First-principles data

| Compound | Space group | Method | Result |
|---|---|---|---|
| La3AgAu2 | P4/mmm | r2SCAN | interband imaginary permittivity ε″ at 3 eV 4.8; interband imaginary permittivity ε″ at 5 eV 9.1 |
| Mg2Cu | I4/mcm | r2SCAN | compression modulus 60 GPa |